Calculated properties

formula & symmetry & system & method & remark & result & measured \\
\hline
LiBiO2 & No. 141 & - & PW91 & without LO-TO splitting & highest phonon wavenumber at q = 0 (without LO–TO splitting) 345 cm⁻¹ & - \\
K2TaSbO6 & P4/mmm & - & DFT-LDA & - & average electron effective mass 0.25 m_e & - \\
PbFCl-type BiOBr & - & - & GW (G0W0 from LDA) & - & calculated smallest valence-to-conduction band gap at the same k-point 3.668 eV & smallest direct gap 3.0 eV (293 K, optical absorption) \\
B3NP2 & P3m1 & +0.75% uniaxial strain along [11-20] & PET-OMAD-S (machine-learned potential) & - & atomic volume 9.7 Å3/atom & - \\
MoSSe & P-6m2 & -0.5% uniaxial strain along [0001] & GFN1-xTB (tight binding) & doubtful: it relaxed to a cell whose proportions differ from the given one's by over 8% & wavenumber of the lowest-lying optical phonon at the Brillouin zone centre (negative if imaginary) 20.14 cm⁻¹ & - \\
HfWN2 & No. 187 & -1.2% uniaxial strain along [0001] & CHGNet 0.3.0 (machine-learned potential) & - & atomic volume 11.0 Å3/atom & - \\
Ag2ZnNiF7 & No. 74 & - & r2SCAN meta-GGA & - & net spin moment 0.00 μB/atom & - \\
RhAl2 & P4/mmm & - & MACE-MPA-0 (machine-learned potential) & - & arithmetic mean of the Voigt and Reuss shear moduli 67.80 GPa; aggregate Young's modulus Y (VRH) 174.2 GPa; C11 257.1 GPa; C12 60.92 GPa; C13 64.41 GPa; C33 330.4 GPa & - \\